ZnSnSbP (Cc) | optB88-vdW (remark: doubtful: it includes the strain energy of another functional's geometry) | formation energy: -0.10 eV per atom
CaGaAlS4 (P4/nbm) | hybrid DFT (HSE06) | formation energy: -1.38 eV per atom
Mg4GeSe5 (I4/m) | hybrid DFT (HSE06) (remark: doubtful: the cell's symmetry or starting geometry may have kept it from a lower structure) | formation energy: -1.14 eV per atom
SrLaSi2 (Cmcm) | hybrid DFT (HSE06) | formation energy: -0.66 eV per atom
LiMgBi (P63mc) | DFT (r2SCAN) | formation energy: -0.48 eV per atom
Ca4Ag3AuP4 (Imm2) | hybrid DFT (HSE06) | formation energy: -0.84 eV per atom
CaYB4 (P6/mmm) | PET-OMat-S (machine-learned potential) | formation energy: -0.35 eV per atom
InGaBP3 (Cm) | r²SCAN+rVV10 (remark: doubtful: it includes the strain energy of another functional's geometry) | formation energy: -0.26 eV per atom
AgAu2TlTiS4 (P-42m) | DFT (r2SCAN) | formation energy: -0.57 eV per atom
CaAg2O4 (I4_1/a) | DFT (r2SCAN) | formation energy: -1.11 eV per atom
MoZr2N (Immm) | PET-MAD-S 1.6 (machine-learned potential) | formation energy: -0.75 eV per atom
Ca3GeS4 (Pmm2) | hybrid DFT (HSE06) | formation energy: -1.77 eV per atom